## Al2Ga2SbAs3 in Pmm2, +1.5% biaxial strain in the (001) plane
PBEsol results
average volume per atom: 25 A^3/atom

## tetragonal Hf$_{5}$Cd in P4/mmm, no. 123, under uniaxial strain of +2% in the [100] direction
SevenNet-l3i5 (machine-learned potential) results
average volume per atom: 22 A^3/atom

## Na2NiZnO4 in P2/m, +1.2% uniaxial strain along [100]
HSE06 results
average volume per atom: 10 A^3/atom

## cubic CaYCuGa in F$\bar{4}$3m, no. 216
SG4 results
average volume per atom: 22 A^3/atom

## Janus SnSSe, under uniaxial strain of +1% in the [11$\bar{2}$0] direction
rev-vdW-DF2 results
average volume per atom: 25 A^3/atom

## tetragonal TaNi$_{2}$Si$_{2}$ in I4/mmm, no. 139, at p = 10 GPa
WC results
average volume per atom: 12 A^3/atom

## hexagonal LuCuCd in P6$_{3}$/mmc, no. 194
optB88-vdW results
average volume per atom: 20 A^3/atom

## orthorhombic YSc$_{2}$GaN$_{4}$ in Pmmm, no. 47
r²SCAN results
average volume per atom: 12 A^3/atom

## monoclinic TaVMoP$_{3}$ in Cm, no. 8
PET-MAD-S 1.6 (machine-learned potential) results
average volume per atom: 14 A^3/atom

## tetragonal LiBa$_{2}$CuO$_{4}$ in P4/mmm, no. 123
r²SCAN results
average volume per atom: 15 A^3/atom

## triclinic K$_{3}$H$_{3}$Br$_{2}$ClI$_{3}$ in P1, no. 1
r²SCAN results
average volume per atom: 38 A^3/atom

## Sc2CuGa in P4/mmm
rev-vdW-DF2 results
average volume per atom: 18 A^3/atom

## hexagonal SrMgAl$_{4}$ in P6/mmm, no. 191, under uniaxial strain of +2% in the [11$\bar{2}$0] direction
r²SCAN results
remark: doubtful: the k-mesh, or the interpolation on it, may be too coarse
average volume per atom: 23 A^3/atom

## orthorhombic K$_{4}$IBrCl$_{2}$F$_{4}$ in Amm2, no. 38, -3% biaxial strain parallel to (001)
r²SCAN results
average volume per atom: 24 A^3/atom

## cubic Rb$_{4}$ClBr$_{3}$ in Pm$\bar{3}$m, no. 221
PBEsol results
average volume per atom: 39 A^3/atom

## InGa3Al2N6 in P3m1
PBEsol results
average volume per atom: 12 A^3/atom